Simulation summary

* amorphous InGaZnO₄ surface with an OH density of 6.9 nm⁻², etch step *Ga + *OH + HF(g) + HF(g) → *Ga-F + HF(g) + H2O(g) (HF turning OH into H2O, with a second HF as the proton's relay, with its F going to Ga), 1.16 nm² cell: ωB97M-V//r2SCAN+rVV10 (remark: not checked against measurements; a barrierless path may exist; a higher saddle may lie on the way; one patch of a glass that a learned potential made; the saddle covers only a later part of the step; the surface is metastable, as it has a lower form) E_TS − E_IS 0.02 eV, relative energy of the transition state, with the separated reactants as zero -1.71 eV, overall energy barrier, desorption included (largest energy rise from any state to any later state) 1.40 eV
* amorphous HfO₂ surface with an OH density of 6.7 nm⁻², reaction Hf(NMe2)4 → Hf(NMe2)3* + NMe2* (Hf(NMe2)4 = tetrakis(dimethylamido)hafnium), 1.19 nm² cell: r2SCAN+rVV10 (remark: one patch of a glass that a learned potential made) transition-state Bader charge of the reacting O atom -1.32 e, transition-state Bader charge of the reacting N atom -1.23 e
* SiCl₂I(a) → SiCl₂(a) + I(a) on the (110) face of CsCl-prototype RuSi terminated by both Ru and Si: optB88-vdW//rev-vdW-DF2 (remark: the same calculation in rev-vdW-DF2 missed its lab check; the saddle has no imaginary mode on a rigid slab) activation energy (E_a) relative to the adsorbed reactant state 0.27 eV
* amorphous In-Ga-Zn-O (In:Ga:Zn = 2:2:1), O atom (bonded to 1 In, 2 Ga and 1 Zn; 3.88 Å from the defect) at interstitial H (charge -1; as H on metal; nearest metals In at 1.8 Å, In at 1.9 Å, Ga at 2.7 Å, Ga at 3.2 Å and In at 3.4 Å): DFT (r2SCAN) (remark: not checked against measurements; a learned potential made the glass; usually not the lowest form at this charge; without the cell's charged background, about 0.2 eV higher per unit of positive charge; with the core hole its sign may differ) O 1s binding energy shift in the initial-state approximation, relative to the O mean in the pristine film 0.14 eV, initial-state O 1s core-level binding energy shift relative to the same atom in the defect-free structure -0.01 eV